DFT results

According to DFT-PBE, ecandrewsite (TiZnO3) (remark: doubtful: it includes the strain energy of another functional's geometry) has a relative total energy (C2/m phase taken as zero) of -71.61 meV per atom.
According to PBE+D3(BJ), LiNbO3-type ZnSnO3 (space group R3c) (remark: doubtful: it includes the strain energy of another functional's geometry) has a relative total energy (C2/m phase taken as zero) of -50.60 meV per atom.
At the DFT-PBEsol level, Ta2O5 (space group No. 55) shows a relative total energy (C2/m phase taken as zero) of -37.59 meV per atom.
According to DFT-PBEsol, α-Ga2O3 (space group R-3c) has a relative total energy (C2/m phase taken as zero) of 6.84 meV per atom.
At the DFT-PBEsol level, post-perovskite MgGeO3 shows a relative total energy (C2/m phase taken as zero) of 9.22 meV per atom.
According to DFT-r2SCAN, rhombohedral Bi (remark: doubtful: it includes the strain energy of another functional's geometry) has a relative total energy (C2/m phase taken as zero) of -89.31 meV per atom.
According to PET-MAD-S 1.6 (machine-learned potential), wolframite-type InVO4 (space group P2/c) has a relative total energy (C2/m phase taken as zero) of 26.87 meV per atom.
At the SevenNet-l3i5+D3(BJ) (machine-learned potential) level, Mg3ZnO4 (space group Pm-3m) shows a relative total energy (C2/m phase taken as zero) of 0.87 meV per atom.
According to SevenNet-l3i5 (machine-learned potential), cubic double perovskite TaBiBa2O6 has a relative total energy (C2/m phase taken as zero) of 15.67 meV per atom.
According to WC, MoAs2 (space group No. 12) (initial structure: C2) (remark: doubtful: it includes the strain energy of another functional's geometry) has a relative total energy (C2/m phase taken as zero) of 0.04 meV per atom.
According to DFT-PBE, CuLiO2 (space group No. 156) (remark: doubtful: it includes the strain energy of another functional's geometry) has a relative total energy (C2/m phase taken as zero) of 147.3 meV per atom.
According to DFT-PBE, M-YTaO4 (space group C2/c) has a relative total energy (C2/m phase taken as zero) of -47.95 meV per atom.
According to PET-MAD-S 1.6 (machine-learned potential), Se (space group No. 55) (remark: doubtful: it includes the strain energy of another functional's geometry) has a relative total energy (C2/m phase taken as zero) of -52.02 meV per atom.
According to DFT-PBEsol, ordered Mg0.5Zn0.5O (space group No. 166) has a relative total energy (C2/m phase taken as zero) of 3.51 meV per atom.
According to DFT-PBEsol, InNa (space group No. 221) (remark: doubtful: it includes the strain energy of another functional's geometry) has a relative total energy (C2/m phase taken as zero) of 30.08 meV per atom.
According to DFT (LDA), FeSi-type CoGe has a relative total energy (C2/m phase taken as zero) of 2.36 meV per atom.
At the vdW-DF-cx level, BiSe2 (space group No. 194) (remark: doubtful: it includes the strain energy of another functional's geometry) shows a relative total energy (C2/m phase taken as zero) of 244.0 meV per atom.
At the PET-OMat-S (machine-learned potential) level, ZrTiN2 (space group P4/mmm) shows a relative total energy (C2/m phase taken as zero) of 22.11 meV per atom.
At the DFT-r2SCAN level, ordered Hf0.5Zr0.5O2 (space group No. 88) (remark: doubtful: it includes the strain energy of another functional's geometry) shows a relative total energy (C2/m phase taken as zero) of -28.35 meV per atom.
At the MACE-MPA-0 (machine-learned potential) level, InSn (space group R-3m) shows a relative total energy (C2/m phase taken as zero) of 0.00 meV per atom.
At the LAK level, Ag2Mg (space group No. 194) (remark: doubtful: it includes the strain energy of another functional's geometry) shows a relative total energy (C2/m phase taken as zero) of 85.86 meV per atom.
According to WC, ilmenite-type LiNbO3 (space group R-3) (remark: doubtful: it includes the strain energy of another functional's geometry) has a relative total energy (C2/m phase taken as zero) of -22.90 meV per atom.
At the DFT-PBEsol level, rutile-type ZrO2 (space group P42/mnm) shows a relative total energy (C2/m phase taken as zero) of -19.29 meV per atom.
At the MACE-MPA-0 (machine-learned potential) level, cubic double perovskite BiBaO3 (remark: doubtful: this method may have relaxed the cell to another structure than the given one) shows a relative total energy (C2/m phase taken as zero) of 20.86 meV per atom.
At the DFT-PBEsol level, Ti3NbO8 (space group No. 186) shows a relative total energy (C2/m phase taken as zero) of 72.15 meV per atom.
According to DFT-r2SCAN, CoFeLi2O4 (space group No. 119) (remark: doubtful: it includes the strain energy of another functional's geometry) has a relative total energy (C2/m phase taken as zero) of 99.06 meV per atom.
At the DFT-PBE level, TaAlO4 (space group No. 60) shows a relative total energy (C2/m phase taken as zero) of 20.09 meV per atom.
At the AM05 level, LuInO3 (space group Pnma) (remark: doubtful: it includes the strain energy of another functional's geometry) shows a relative total energy (C2/m phase taken as zero) of 0.15 meV per atom.
According to PBEsol+D3(BJ), InTe (space group No. 194) has a relative total energy (C2/m phase taken as zero) of 40.29 meV per atom.
According to MACE-MPA-0 (machine-learned potential), Ti2BiNaO6 (space group No. 146) has a relative total energy (C2/m phase taken as zero) of -10.83 meV per atom.
According to PET-OMAD-S (machine-learned potential), AlTa (space group No. 123) has a relative total energy (C2/m phase taken as zero) of -89.17 meV per atom.
According to optB88-vdW, wurtzite Si0.5Ge0.5 (remark: doubtful: it includes the strain energy of another functional's geometry) has a relative total energy (C2/m phase taken as zero) of 26.40 meV per atom.